Task: estimate the r2SCAN+rVV10 result for layered hexagonal (held flat) ZnO with Na on 4.17% of the cation sites and Sc on 4.17% of the cation sites (stress-free, one quasi-random Zn44Na2Sc2O48 cell).
Answer: Q_Bader(Zn), mean 1.31 e, Q_Bader(Na), mean 0.85 e, Q_Bader(Sc), mean 2.05 e and Q_Bader(O), mean -1.32 e